Formula & System & Method & Remark & Result \\
\hline
a free-standing (010) film of 6 cation layers cut from monoclinic (P21/c) ZrO2 & with 2 H2O taken up on each face per 27 Å² cell & r²SCAN+rVV10 & not checked against measurements; sensitive to the arrangement of H & average M–O_3c bond length at the higher-vacuum-level surface 2.12 Å; average Bader charge of 3-fold cation-coordinated oxygen at the higher-vacuum-level surface -1.31 e; average bond length of OH bonded to 1 cation on the surface with the higher vacuum level 2.12 Å; mean net charge per OH from Bader analysis (bound to 1 cation, higher-vacuum-level face) -0.70 e; average bond length of OH bonded to 2 cations on the surface with the higher vacuum level 2.15 Å; ⟨q_Bader⟩ for OH coordinated by 2 cations on the higher-E_vac surface -0.68 e \\
tetragonal (P42/nmc) ZrO2 with Sc on 6.25% of the cation sites and compensating vacancies on 1.56% of the O sites & stress-free, one quasi-random Zr30Sc2O63 cell & DFT-PBEsol & not checked against measurements & mean high-frequency relative permittivity 5.54 \\